Task: estimate the HSE06 result for CuAlGe2N4 (Pc).
Answer: calculated VBM–CBM gap 2.46 eV

Task: estimate the r2SCAN result for monoclinic Na1 Ni2 O4 (P21/m) (remark: the magnetic order is undecided).
Answer: largest atomic magnetic moment 0.81 μ_B, net magnetization 0.15 T and E(lowest non-FM order) − E(FM) 0.0 meV per magnetic atom